Computed values

formula; space group; system; method; remark; result
4H(a)-tantalum(IV) selenide; -; two-dimensional crystal, 1 layer; GAM; -; density of states within about 0.2 eV of the Fermi level 0.797 states/eV per atom
Sc6RuBi2; P-62m; neutral Sc vacancy (12-fold site), 27-atom cell; optB88-vdW; -; density of states within about 0.4 eV of the Fermi level 1.010 states/eV per atom
tetragonal Cs2Ca2PAs; P4mm; substitutional Ag on the Ca site, 1 in 8; DFT (r2SCAN); -; substitution energy 2.96 eV
SrAg2S2; Fddd; Na substituting for Sr, 1 in 6; WC; doubtful: it includes the strain energy of another functional's geometry; substitution energy 3.37 eV